crystal & space group & system & method & remark & result \\
\hline
BaMgPdZn & R3m & neutral $\mathrm{Pd_{i}}$, 32-atom simulation cell & PBEsol & - & density of states N(E) averaged over approximately E$_{F}$ ± 0.4 eV 0.528 states/eV per atom \\
BaNi$_{4}$O$_{8}$ & R-3m & - & LDA & - & density of states N(E) averaged over approximately E$_{F}$ ± 0.4 eV 0.722 states/eV per atom; spin polarisation near the Fermi level 42.14 %; maximum spin magnetic moment on a single atom 0.654 μB \\
BaMnP & P4/nmm & - & HISS & doubtful: it relaxed to a cell whose proportions differ from the given one's by over 8% & density of states N(E) averaged over approximately E$_{F}$ ± 0.4 eV 0.296 states/eV per atom; spin polarisation near the Fermi level -35.20 %; maximum spin magnetic moment on a single atom 4.407 μB \\
KTcCl$_{6}$ & R-3m & - & r²SCAN & - & density of states N(E) averaged over approximately E$_{F}$ ± 0.4 eV 0.900 states/eV per atom \\
IrCoNi4Al6 & I4mm & neutral Co-on-Ni antisite (site 1 of 4), 24-atom cell & TM & - & density of states N(E) averaged over approximately E$_{F}$ ± 0.4 eV 0.468 states/eV per atom; spin polarisation near the Fermi level -0.24 %; net μ$_{spin}$ per cell 1.663 μB; maximum spin magnetic moment on a single atom 0.580 μB \\
K2Ni4Te3Se & Amm2 & - & MS1 & - & density of states N(E) averaged over approximately E$_{F}$ ± 0.4 eV 0.776 states/eV per atom \\
Y$_{4}$Pd$_{3}$Ge & Pmm2 & neutral $\mathrm{V_{Y}}$ (next to 4 Ge and 3 Pd), 32-atom simulation cell & PBEsol & - & density of states N(E) averaged over approximately E$_{F}$ ± 0.4 eV 0.675 states/eV per atom \\
Ta$_{3}$NbSi$_{3}$ & Cmcm & - & PBEsol & - & density of states N(E) averaged over approximately E$_{F}$ ± 0.4 eV 0.521 states/eV per atom; formation energy referenced to the I4/mmm phases of Nb$_{4}$Si$_{3}$ and Ta$_{4}$Si$_{3}$ 0.632 meV atom⁻¹ \\
HfPd$_{6}$Al & P4/mmm & neutral $\mathrm{V_{Pd}}$ (next to 2 Al, 2 Hf and 8 Pd), 32-atom simulation cell & r²SCAN & - & density of states N(E) averaged over approximately E$_{F}$ ± 0.4 eV 0.342 states/eV per atom \\
Hf$_{2}$GeSb & R3m & $\mathrm{Pb_{Sb}}$, 1-in-13 replacement & HSE06 & - & density of states N(E) averaged over approximately E$_{F}$ ± 0.4 eV 0.430 states/eV per atom \\
Y$_{2}$IrPt$_{3}$Al$_{4}$ & P-4m2 & $\mathrm{Ga_{Al}}$ (site 1 of 3), 1-in-16 replacement & HSE06 & - & density of states N(E) averaged over approximately E$_{F}$ ± 0.4 eV 0.445 states/eV per atom \\
TaIrSi & Pnma & $\mathrm{Sc_{Ta}}$, 1-in-8 replacement & r²SCAN & - & density of states N(E) averaged over approximately E$_{F}$ ± 0.4 eV 0.352 states/eV per atom \\